Computed values

DFT-r2SCAN gives PuSn₃ (Pm3̄m) (remark: not the ground state) a formation energy of -0.43 eV per atom.
DFT-r2SCAN predicts that Mg2VO3 (Immm) has a mean electron effective mass of 0.39 electron masses.
DFT-r2SCAN gives Y₃BiO₆ (R3̄) a bulk modulus of 141 GPa.
DFT-PBEsol predicts that CsKNaAs (P-3m1) has a formation energy of -0.36 eV per atom.
rVV10 gives C₂H₄N₂S₂ (P2₁/c) (at 1 GPa) (remark: doubtful) a hole mass (harmonic mean over directions) of 2.356 m_e.
r2SCAN+rVV10 gives SnNS₃ (R3̄) a density of states within about 0.2 eV of the Fermi level of 0.239 states/eV per atom.
HSE06+D3 predicts that C₂H₆Cl₅SeTa (Cmc2₁) has a computed band gap of 3.31 eV.
rev-vdW-DF2 gives Hf₂VW₃ (P4/mmm) a computed band gap of 0.00 eV.
Experimentally, unstrained Ga2S3 (Cc) has a band gap of 3.2 eV. DFT-PBEsol gives Ga₂S₃ (digallium trisulfide) (Cm) (-0.8% uniaxial strain parallel to [001]) a computed band gap of 1.30 eV.
r2SCAN+D3(BJ) predicts that C6H10Br2HgN2S4 (P-1) (remark: doubtful) has a hole mass (harmonic mean over directions) of 2.812 m_e.
MACE-MPA-0 (machine-learned potential) predicts that SrEuGa₈ (C2/m) (remark: without LO-TO splitting) has a highest zone-center phonon frequency of 219 cm⁻¹.
DFT-r2SCAN gives MnAu₂Ga (Fm3̄m) (with the lattice vectors of MnRh₂Ga) (remark: doubtful) a Young's modulus (Hill average) of 108.8 GPa and an elastic constant C11 of 295.3 GPa.
HSE06+D3(BJ) gives ZnAl₂Se₄ (zinc aluminum selenide) (R3̄m) (remark: doubtful: it includes the strain energy of another functional's geometry) a formation energy of -0.86 eV per atom.
vdW-DF-cx predicts that Mn₂Co₃NiAu₂N (Fmm2) has a density of states within about 0.2 eV of the Fermi level of 0.840 states/eV per atom, a spin polarisation near the Fermi level of -33.19 % and a largest spin moment on one atom of 3.073 μB.
r2SCAN+D3(BJ) gives ordered As₂Se₀.₂₅S₁.₂₅Te₁.₅ (Pm) a density of 5.261 g/cm³, a mean distance to the nearest neighbour of 2.502 Å, a lattice constant a of 6.852 Å, a lattice constant b of 3.847 Å, a lattice constant c of 19.41 Å and a β of the conventional cell of 98.28 °.
DFT-PBEsol gives BaMg2Au2 (I4/mmm) a computed band gap of 0.00 eV.